tellurium (Te) (Pm3̄m, no. 221), (001)-oriented surface, 16.0 Å film
functional: DFT (PBE)
D(E) averaged from about 0.2 eV below to about 0.2 eV above E_F: 0.633 states/eV per atom